Computed values

Q: What does r2SCAN with HSE06 band edges give for palladium substituting for zirconium in PZT 50/50 (Pb2ZrTiO6) (R3m)?
A: The no-phonon line energy for electron trapping by the defect in charge state 0 is 2.04 eV, the Franck–Condon relaxation energy on electron trapping by the 0 charge state is 1.21 eV, the average phonon energy for electron capture in charge state 0 is 63 meV, the classical NMP barrier (e⁻ capture, initial charge state 0) is 0.14 eV and the emission linewidth at 300 K for electron capture by the 0 charge state is 0.71 eV.

Task: estimate the r2SCAN with HSE06 band edges result for interstitial B in CuAu-ordered GaAlAs2 (P-4m2) (an ordered alloy) (remark: a lower state may be missing; a charge may not be stable).
Answer: ZPL energy for hole capture by the 0 charge state 1.13 eV and E_rel (h⁺ capture at q = 0) 0.68 eV

Q: What does HSE06 hybrid DFT give for bismuth substituting for selenium in Ge4SeS3 (P-1) (ordered alloy) (remark: a charge may not be stable; not checked against measurements)?
A: The no-phonon line energy for electron trapping by the defect in charge state 0 is 1.09 eV, the Franck–Condon relaxation energy on electron trapping by the 0 charge state is 0.27 eV, the average phonon energy for electron capture in charge state 0 is 18 meV, the Huang–Rhys factor S (lower bound, electron capture, q = 0) is 14.8, the classical NMP barrier (e⁻ capture, initial charge state 0) is 0.62 eV and the PL peak position for radiative electron capture by the 0 charge state is 0.82 eV.

Task: estimate the r2SCAN+rVV10 with HSE06 band edges result for phosphorus substituting for gallium in GaAlSb2 (P-4m2) (ordered alloy).
Answer: ZPL energy for hole capture by the 0 charge state 0.61 eV, E_rel (h⁺ capture at q = 0) 0.07 eV and full width at half maximum of the emission band at 300 K for hole capture at charge 0 0.15 eV

Task: estimate the r2SCAN with HSE06 band edges result for ruthenium substituting for zinc in MgZnO2 (Pmc21) (ordered alloy).
Answer: ZPL energy for hole capture by the +1 charge state 1.99 eV, E_rel (h⁺ capture at q = +1) 1.16 eV, average phonon energy for hole capture in charge state +1 64 meV, lower-bound Huang-Rhys factor for capture of a hole by the defect with charge +1 18.1, classical barrier for nonradiative hole capture in charge state +1 0.15 eV and full width at half maximum of the emission band at 300 K for hole capture at charge +1 0.70 eV

Q: What does HSE06 hybrid DFT give for palladium in an interstitial position in cuprous oxide (Cu2O) (Pn-3m) (remark: a lower state may be missing; this method missed its lab check on levels)?
A: The no-phonon line energy for electron trapping by the defect in charge state +1 is 1.59 eV, the Franck–Condon relaxation energy on electron trapping by the +1 charge state is 0.07 eV, the PL peak position for radiative electron capture by the +1 charge state is 1.52 eV and the emission linewidth at 300 K for electron capture by the +1 charge state is 0.14 eV.

Q: What does HSE06 hybrid DFT give for interstitial Co in hexagonal La2O3 (P-3m1) (remark: a lower state may be missing; this method missed its lab check on levels)?
A: The no-phonon line energy for electron trapping by the defect in charge state +2 is 2.80 eV, the Franck–Condon relaxation energy on electron trapping by the +2 charge state is 0.95 eV, the average phonon energy for electron capture in charge state +2 is 51 meV, the Huang–Rhys factor S (lower bound, electron capture, q = +2) is 18.5, the classical NMP barrier (e⁻ capture, initial charge state +2) is 0.91 eV and the PL peak position for radiative electron capture by the +2 charge state is 1.86 eV.

Q: What does HSE06 hybrid DFT give for Co on Mg's site in Mg3CdTe4 (P-43m) (an ordered alloy) (remark: this method missed its lab check on levels)?
A: The ZPL energy for hole capture by the -1 charge state is 2.28 eV, the E_rel (h⁺ capture at q = -1) is 0.20 eV, the average phonon energy for hole capture in charge state -1 is 24 meV, the lower-bound Huang-Rhys factor for capture of a hole by the defect with charge -1 is 8.6, the classical barrier for nonradiative hole capture in charge state -1 is 5.31 eV and the peak emission energy Eem for hole capture at charge -1 (if radiative) is 2.08 eV.

Task: estimate the DD-RSH-CAM result for iron substituting for zinc in MgZn3Se4 (P-43m) (ordered alloy) (remark: this method missed its lab check on levels).
Answer: no-phonon line energy for electron trapping by the defect in charge state +1 2.62 eV, Franck–Condon relaxation energy on electron trapping by the +1 charge state 0.34 eV, average phonon energy for electron capture in charge state +1 28 meV, Huang–Rhys factor S (lower bound, electron capture, q = +1) 11.9, classical NMP barrier (e⁻ capture, initial charge state +1) 3.87 eV and PL peak position for radiative electron capture by the +1 charge state 2.28 eV

Q: What does r2SCAN with HSE06 band edges give for calcium substituting for tellurium in alpha-tellurium dioxide (P41212)?
A: The no-phonon line energy for electron trapping by the defect in charge state 0 is 2.69 eV, the Franck–Condon relaxation energy on electron trapping by the 0 charge state is 1.50 eV, the average phonon energy for electron capture in charge state 0 is 57 meV, the Huang–Rhys factor S (lower bound, electron capture, q = 0) is 26.3, the classical NMP barrier (e⁻ capture, initial charge state 0) is 0.24 eV and the emission linewidth at 300 K for electron capture by the 0 charge state is 0.77 eV.

Task: estimate the r2SCAN with HSE06 band edges result for nickel in an interstitial position in tungsten trioxide (WO3) (P21/c) (remark: a lower state may be missing).
Answer: no-phonon line energy for electron trapping by the defect in charge state +3 1.61 eV

Q: What does r2SCAN with HSE06 band edges give for tungsten in an interstitial position in C-type scandium oxide (remark: a lower state may be missing; an unsure finite-size correction; a charge may not be stable)?
A: The no-phonon line energy for electron trapping by the defect in charge state +3 is 2.85 eV, the Franck–Condon relaxation energy on electron trapping by the +3 charge state is 0.63 eV, the average phonon energy for electron capture in charge state +3 is 69 meV, the Huang–Rhys factor S (lower bound, electron capture, q = +3) is 9.2, the classical NMP barrier (e⁻ capture, initial charge state +3) is 1.95 eV and the emission linewidth at 300 K for electron capture by the +3 charge state is 0.53 eV.

Task: estimate the DD-RSH-CAM result for Ba on In's site in InAl7N8 (Cm) (an ordered alloy) (remark: this method missed its lab check on levels).
Answer: no-phonon line energy for electron trapping by the defect in charge state 0 2.84 eV, Franck–Condon relaxation energy on electron trapping by the 0 charge state 0.85 eV, average phonon energy for electron capture in charge state 0 66 meV, Huang–Rhys factor S (lower bound, electron capture, q = 0) 12.8, classical NMP barrier (e⁻ capture, initial charge state 0) 1.17 eV and PL peak position for radiative electron capture by the 0 charge state 1.99 eV

Task: estimate the DD-RSH-CAM result for Bi on Al's site in Ga3AlP4 (P-43m) (an ordered alloy).
Answer: ZPL energy for hole capture by the 0 charge state 1.33 eV, E_rel (h⁺ capture at q = 0) 0.15 eV, average phonon energy for hole capture in charge state 0 37 meV, lower-bound Huang-Rhys factor for capture of a hole by the defect with charge 0 3.9, classical barrier for nonradiative hole capture in charge state 0 2.40 eV and peak emission energy Eem for hole capture at charge 0 (if radiative) 1.18 eV

Task: estimate the r2SCAN with HSE06 band edges result for interstitial Ti in Dy2O3 (Ia-3) (remark: a lower state may be missing; an unsure finite-size correction).
Answer: no-phonon line energy for electron trapping by the defect in charge state +4 2.87 eV, Franck–Condon relaxation energy on electron trapping by the +4 charge state 1.23 eV and emission linewidth at 300 K for electron capture by the +4 charge state 0.74 eV

Q: What does HSE06 hybrid DFT give for potassium substituting for aluminum in Al7BN8 (Cm) (ordered-alloy cell, site 4b, N coordination number 4, mean interatomic distance to these N atoms 1.90 Å) (remark: a lower state may be missing)?
A: The no-phonon line energy for electron trapping by the defect in charge state -1 is 3.09 eV, the Franck–Condon relaxation energy on electron trapping by the -1 charge state is 0.87 eV, the average phonon energy for electron capture in charge state -1 is 80 meV, the Huang–Rhys factor S (lower bound, electron capture, q = -1) is 10.9, the classical NMP barrier (e⁻ capture, initial charge state -1) is 1.41 eV and the PL peak position for radiative electron capture by the -1 charge state is 2.22 eV.

Q: What does r2SCAN with HSE06 band edges give for Cu on Ga's site in GaAl3P4 (P-43m) (an ordered alloy) (remark: this method missed its lab check on levels)?
A: The ZPL energy for hole capture by the -2 charge state is 1.31 eV, the E_rel (h⁺ capture at q = -2) is 0.17 eV, the average phonon energy for hole capture in charge state -2 is 36 meV, the lower-bound Huang-Rhys factor for capture of a hole by the defect with charge -2 is 4.8, the classical barrier for nonradiative hole capture in charge state -2 is 1.89 eV and the full width at half maximum of the emission band at 300 K for hole capture at charge -2 is 0.24 eV.

Task: estimate the r2SCAN+rVV10 with HSE06 band edges result for tin substituting for zinc in MgZnSe2 (P-4m2) (ordered alloy).
Answer: ZPL energy for hole capture by the 0 charge state 1.60 eV, E_rel (h⁺ capture at q = 0) 0.41 eV, average phonon energy for hole capture in charge state 0 23 meV, lower-bound Huang-Rhys factor for capture of a hole by the defect with charge 0 17.8, classical barrier for nonradiative hole capture in charge state 0 0.87 eV and full width at half maximum of the emission band at 300 K for hole capture at charge 0 0.35 eV